Calculated properties

HfZrNbTe$_6$, two-dimensional crystal | DFT-PBEsol | unit-cell parameter a: 3.787 angstrom | cell parameter along the b axis: 19.62 angstrom | distance between the outermost atomic planes: 3.678 angstrom
rhombohedral AlBN$_2$ in R3m, (11$\bar{2}$0) face, t$_{film}$ = 8.6 Å | MACE-MPA-0 (machine-learned potential) | surface energy: 1.0 J m⁻²
NaCl-type lithium iodide, (110) face, t$_{film}$ = 10.5 Å | DFT-PBEsol | surface energy: 0.2 J m⁻²
trigonal GaBAs$_2$ in P3m1, (11$\bar{2}$0) face, t$_{film}$ = 3.7 Å | DFT-PBE | electron affinity: 4.0 eV
epsilon-iron monosilicide, (001) face, t$_{film}$ = 20.0 Å | r2SCAN+rVV10 (remark: doubtful) | surface energy: 3.0 J m⁻²
orthorhombic hafnium silicon selenide in Pmmn, neutral V$_{Se}$ defect, 24-atom supercell at -1% (100) epitaxial strain | DFT-PBEsol | maximum change in position of a host atom: 0.060 angstrom
ordered Mg0.5Cd0.5Cl2 in C2/m, No. 12 | MACE-MPA-0+D3(BJ) (machine-learned potential) | atomic volume: 23 Å³/atom
SnGe in Pmna, (100) surface, 6.4 Å film, hydrogen-capped | DFT (LDA) (remark: doubtful: it includes the strain energy of another functional's geometry) | γ (relative to bulk and molecular H$_2$): 0.326 J m⁻²
BiCu in P63/mmc | r2SCAN+rVV10 (remark: doubtful) | D(E) averaged from about 0.4 eV below to about 0.4 eV above E$_F$: 0.396 states/eV per atom
CsCl-type AuMg, neutral V$_{Mg}$ defect, 32-site supercell | DFT-PBEsol | D(E) averaged from about 0.4 eV below to about 0.4 eV above E$_F$: 0.274 states/eV per atom
monoclinic Al$_2$Cu in P2/m, (001) face, t$_{film}$ = 19.7 Å | DFT (r2SCAN) | E$_{vac}$ − E$_F$: 4.3 eV
tetragonal zinc chromite in I4$_1$/amd | DFT-PBEsol | highest spin moment of any atom: 2.698 Bohr magnetons
trigonal PbSi$_3$C$_4$ in P3m1, Ga$_{Pb}$ defect, 1 of 4 replaced | DFT-PBEsol (remark: doubtful: it includes the strain energy of another functional's geometry) | energy of substitution: -3.3 eV
hexagonal NbSSe in P6$_3$mc | SCAN | D(E) averaged from about 0.2 eV below to about 0.2 eV above E$_F$: 0.874 states/eV per atom
rock-salt scandium(III) nitride in Fm$\bar{3}$m, S$_{N}$ defect, 1 of 16 replaced | mBJ | theoretical maximum gap around the Fermi energy: 0.855 eV | theoretical energy gap between occupied and unoccupied states: 0.000 eV; vs lab value: undoped ScN (Fm-3m): band gap 0.9 eV
tetragonal NbGeSb in P4/nmm, Pb$_{Sb}$ defect, 1 of 8 replaced | DFT-PBEsol | D(E) averaged from about 0.4 eV below to about 0.4 eV above E$_F$: 0.271 states/eV per atom